- LiCaBO3 (P-1, No. 2): AFQMC on cohesion (against r2SCAN) AFQMC correction to the cohesive energy -0.08 eV/atom
- Mg2C (Fm-3m): AFQMC on cohesion (against r2SCAN) AFQMC correction to the cohesive energy -0.12 eV/atom
- Sr2CuAlO4 (P4/mmm, No. 123): AFQMC on cohesion (against r2SCAN+rVV10) AFQMC correction to the cohesive energy -0.27 eV/atom
- PN2H (P212121, No. 19): AFQMC on cohesion (against r2SCAN) AFQMC correction to the cohesive energy 0.02 eV/atom